- trigonal PdNiSi in P31m, neutral Pd$_{Si}$ (next to 3 Ni and 6 Pd), 27-atom cell: PBE avg. 1NN radial relaxation around the defect (+ outward, − inward) 0.140 Å, largest displacement magnitude among host-lattice atoms 0.281 Å
- bütschliite K$_{2}$CaC$_{2}$O$_{6}$, neutral V$_{K}$, 33-atom cell: r2SCAN avg. 1NN radial relaxation around the defect (+ outward, − inward) 0.113 Å, largest displacement magnitude among host-lattice atoms 0.269 Å
- TaNbN in P31m, neutral N vacancy (site 1 of 2), 27-atom cell: PBE avg. 1NN radial relaxation around the defect (+ outward, − inward) 0.007 Å, largest displacement magnitude among host-lattice atoms 0.021 Å
- trigonal ordered Ge$_{0.25}$Si$_{0.75}$ in P3m1, neutral Si$_{Ge}$, 36-atom cell: r2SCAN avg. 1NN radial relaxation around the defect (+ outward, − inward) -0.033 Å, largest displacement magnitude among host-lattice atoms 0.037 Å
- TiWN2 in Cm, neutral Ti vacancy (site 1 of 2), 24-atom cell: PBE avg. 1NN radial relaxation around the defect (+ outward, − inward) 0.093 Å, largest displacement magnitude among host-lattice atoms 0.169 Å
- W2MoGeSi5 in Cm, neutral Mo-on-W antisite (next to 3 Ge and 7 Si), 27-atom cell: r2SCAN avg. 1NN radial relaxation around the defect (+ outward, − inward) -0.001 Å, largest displacement magnitude among host-lattice atoms 0.005 Å
- cubic ordered Ga$_{0.25}$Al$_{0.75}$N in P$\bar{4}$3m, neutral V$_{N}$, 32-atom cell: PBEsol avg. 1NN radial relaxation around the defect (+ outward, − inward) -0.021 Å, largest displacement magnitude among host-lattice atoms 0.062 Å
- WMo3N4 in P-6m2, neutral W vacancy, 32-atom cell: PBEsol avg. 1NN radial relaxation around the defect (+ outward, − inward) 0.030 Å, largest displacement magnitude among host-lattice atoms 0.180 Å
- orthorhombic NbTi$_{3}$Si$_{4}$ in Pmmm, neutral V$_{Ti}$ (next to 8 Si and 4 Ti), 32-atom cell: r2SCAN avg. 1NN radial relaxation around the defect (+ outward, − inward) -0.042 Å, largest displacement magnitude among host-lattice atoms 0.106 Å
- monoclinic TiSn$_{3}$S$_{4}$Se$_{4}$ in C2/m, neutral V$_{S}$ (next to 2 Sn and 1 Ti), 24-atom cell: PBEsol avg. 1NN radial relaxation around the defect (+ outward, − inward) 0.213 Å, largest displacement magnitude among host-lattice atoms 0.533 Å
- tetragonal SrLaCuO$_{4}$ in I4mm, neutral V$_{La}$, 35-atom cell: PBEsol avg. 1NN radial relaxation around the defect (+ outward, − inward) 0.206 Å, largest displacement magnitude among host-lattice atoms 0.297 Å
- trigonal ordered CdS$_{0.75}$Se$_{0.25}$ in P3m1, neutral V$_{Se}$, 32-atom cell: r2SCAN avg. 1NN radial relaxation around the defect (+ outward, − inward) -0.237 Å, largest displacement magnitude among host-lattice atoms 0.598 Å